Computed values

Crystal & Case & Functional & Remark & Initial-state In 1s binding-energy shift (relative to its element's mean in the defect-free film) [eV] & Initial-state In 1s binding-energy shift (relative to the same atom without the defect) [eV] \\
\hline
a-InGaZnO (In:Ga:Zn = 2:3:1) & In atom (bonded to 6 O; 3.91 Å from the defect) at an O vacancy (charge 0; the missing O was bonded to 2 In and 2 Ga; nearest metals Ga at 1.7 Å, In at 1.9 Å, Ga at 2.6 Å, In at 2.7 Å and Ga at 3.6 Å) & r2SCAN & not checked against measurements; a learned potential made the glass; with the core hole its sign may differ & -0.10 & -0.02 \\
a-InGaZnO (In:Ga:Zn = 1:4:1) & In atom (bonded to 5 O; 3.41 Å from the defect) at interstitial H (charge +1; as a hydroxyl; nearest metals Ga at 2.4 Å, In at 2.7 Å, Ga at 3.0 Å, Zn at 3.1 Å and Ga at 3.4 Å) & r2SCAN & not checked against measurements; a learned potential made the glass; without the cell's charged background, about 0.2 eV higher per unit of positive charge; with the core hole its sign may differ & -0.15 & 0.18 \\